DFT (PBE) run on GaAl6As7 (R3m) finished: volume = 24 Å³/atom
DFT (PBEsol) run on ZrMoN2 (P-6m2) finished: volume = 11 Å³/atom